Computed values

crystal	case	method	remark	result
amorphous In-Zn oxide (In:Zn = 2:1)	In atom (neighbours O at 2.09, 2.13 and 2.15 Å; H at 2.02 Å; nearest metal Zn at 2.96 Å; 1.73 Å from the defect) with the most spin in its sphere at an O vacancy with one H 2.7 Å away (charge 0; as H on metal; the missing O was bonded to 3 In; the metals nearest to the vacant site are In at 1.7 Å, Zn at 2.4 Å, In at 2.5 Å, Zn at 2.5 Å and Zn at 3.2 Å)	HSE06 on r²SCAN geometries	not checked against measurements; a learned potential made the glass; the structure isn't a minimum in HSE06; it may ionize in a larger cell; this method's Ga and In couplings were 30 to 70% too small in two measured radicals; the isotropic part lacks core polarization; this form is never the stable one in HSE06	isotropic ¹¹⁵In hyperfine coupling 3493 MHz; principal ¹¹⁵In hyperfine value (smallest in size) 3375 MHz; principal ¹¹⁵In hyperfine value (middle in size) 3385 MHz; principal ¹¹⁵In hyperfine value (largest in size) 3719 MHz
defect-free freestanding 1H-WSe2 monolayer with one Si atom on it	-	r²SCAN+rVV10	r2SCAN+rVV10 missed the one such barrier measured; bonds of the sheet break open; new bonds form within the sheet; a trap on the path costs more to leave; the atom probably desorbs more easily than it passes; assumes that the spin changes freely	barrier to pass through the sheet from where it lands 1.49 eV